Ba$_2$NiRhSn$_4$ (space group Amm2, orthorhombic)
functional: r2SCAN
interband contribution to ε$_2$ at 0.5 eV: 42
interband contribution to ε$_2$ at 0.75 eV: 23
interband contribution to ε$_2$ at 1 eV: 18
interband contribution to ε$_2$ at 1.25 eV: 16
interband contribution to ε$_2$ at 1.5 eV: 12
interband contribution to ε$_2$ at 2 eV: 11

Pd$_5$P (space group C2/m, monoclinic)
functional: r2SCAN
interband contribution to ε$_2$ at 3 eV: 10
interband contribution to ε$_2$ at 5 eV: 6.4